First-principles data

bare Pnma-NiSi(010) (shortest cell edge along b), surface Ni atom (bonded to 5 Si, and to 2 C of the adsorbate; 0.1 Å above the adsorbate-free surface's top heavy atom) beside reacted Pt(MeCp)Me3 (split into C2H6Pt (on Ni and Si), C6H7 (on Ni and Si) and CH3 (on Si)), coverage 0.89 per nm² by r2SCAN ΔSCF on r2SCAN+rVV10 geometries (remark: its lab check passed, but had no case like this; the thin slab distorts; the surface is metastable, as it has a lower form; other products may be lower) => ΔE_B(Ni 2p3/2) relative to the substrate line -0.92 eV, Ni 2p3/2 initial-state shift vs. the substrate line -0.62 eV, core-hole screening contribution to the Ni 2p3/2 BE shift relative to the substrate signal -0.30 eV